[DFT (r2SCAN)] SrCu2P2 [I4/mmm, no. 139]: volume = 17 Å³/atom